Within r2SCAN + transition-state theory with a kT/h prefactor, a regular Si-O bond near the interface of orthorhombic HfO2(100) on amorphous SiO2 (0.6 Å into the amorphous SiO2 from interface 1, total charge 0, reaction: Si-O + H2 → Si-H + H-O) (remark: one path at one site in one model; may include a change elsewhere in the stack; not checked against measurements) is found to have a log10 of the ZPE-corrected forward rate constant in s⁻¹ at 125 °C of -24.6, a log10 of the ZPE-corrected forward rate constant in s⁻¹ at 400 °C of -9.0, a log10(k_rev/s⁻¹) with zero-point energy correction at 125 °C of 7.0 and a log10(k_rev/s⁻¹) with zero-point energy correction at 400 °C of 9.6.

The reaction TiCl4 → TiCl3* + Cl* (dissociative adsorption) on β-Ga₂O₃(010) without adsorbates (1.37 nm² slab cell) was studied in ωB97M-V//r2SCAN+rVV10 (remark: not checked against measurements), where its reaction energy for the lowest-energy site found, from separated reactants to product equals -4.63 eV.

Within DFT-r2SCAN, a nearest-neighbor Y(Hf)–Sc(Hf) pair in monoclinic hafnium oxide (q = 0) (remark: such values missed their lab check) is found to have an initial-state ΔBE(O 1s) vs. defect-free crystal (single atom at r = 4.7 Å from defect center) of 0.26 eV.

Within DFT-r2SCAN, an O atom (bonded to 3 In and 1 Zn; 3.05 Å from the defect) at an O vacancy with one H 4.1 Å away (charge -1; as H on metal; the missing O was bonded to 3 In and 1 Ga; the metals nearest to the vacant site are In at 1.6 Å, In at 1.7 Å, In at 2.5 Å, In at 3.3 Å and In at 3.4 Å) in amorphous oxide with a metal composition of In:Ga:Zn = 4:1:1 (remark: not checked against measurements; a learned potential made the glass; it may ionize in a larger cell; metals trap two of the electrons, and in HSE06 such forms are almost never as stable as charge +1; without the cell's charged background, about 0.2 eV higher per unit of positive charge; with the core hole its sign may differ) is found to have an O 1s BE shift (initial state only) vs. mean O BE of the defect-free film of -0.17 eV and an initial-state oxygen 1s core-electron binding energy minus that of the same atom without the defect of -0.32 eV.

the pre-abstraction complex for Hf(CH₃O)₄ + O → Hf(CH₃O)₃(HCHO) + OH (gas phase) (multiplicity = 3) was studied in ωB97X-D3(BJ), where its summed atomic spin populations Σρ_spin of the reactant 1 fragment equals 0.43.

Within DFT-r2SCAN, an O atom (bonded to 4 In; 3.61 Å from the defect) at interstitial H (charge -1; as a hydroxyl; nearest metals Ga at 2.5 Å, In at 2.6 Å, Zn at 2.6 Å, Zn at 3.0 Å and In at 3.1 Å) in amorphous oxide with a metal composition of In:Ga:Zn = 3:2:1 (remark: not checked against measurements; a learned potential made the glass; it may ionize in a larger cell; metals trap two of the electrons, and in HSE06 such forms are almost never as stable as charge +1; includes a lasting rearrangement of the glass; without the cell's charged background, about 0.2 eV higher per unit of positive charge; with the core hole its sign may differ) is found to have an O 1s BE shift (initial state only) vs. mean O BE of the defect-free film of -0.14 eV and an initial-state oxygen 1s core-electron binding energy minus that of the same atom without the defect of -0.03 eV.

Within LAK with a full core hole on r2SCAN geometries, an O atom (neighbours Zn at 1.89 Å (which has 5 O), Zn at 1.94 Å (4 O), Zn at 1.99 Å (5 O), Zn at 2.10 Å (5 O)) in InGaZnO₄ (amorphous, quench rate = 3 K/ps) (sample 5, generated by quenching, no defect introduced, smeared by 1 eV, energy axis anchored to the peak position measured for ZnO) (remark: such values missed their lab check; a learned potential made the glass) is found to have an O K-edge absorption onset at a cross section of 0.25 Mb of 532.19 eV, a centroid energy of the O K-edge absorption spectrum between 528 and 548 eV of 538.75 eV, a photon energy of the 1st of 2 absorption maxima at the oxygen K edge of 534.8 eV and an energy position of oxygen K-edge XANES peak 2 of 2 of 541.1 eV.

A nearest-neighbor V(O)–Si(Y) pair in cubic yttrium oxide (charge +3, on the Y site with 6 O at 2.25 to 2.33 Å, atom: O with 1 Si at 1.67 Å and 3 Y at 2.37 to 2.94 Å, 1.7 Å from the defect) was studied in PBEsol ΔSCF on r2SCAN geometries (remark: such values missed their lab check), where its O 1s core-level shift relative to the perfect crystal equals 1.61 eV.